DFT results

With DD-RSH-CAM, we obtain for H on the P site (H_P) in tetragonal InAlP₂ (P4̄m2) a r_min(H–Al), charge state q = -2 of 1.58 Å and an off-center displacement of H (charge state -2) of 1.08 Å.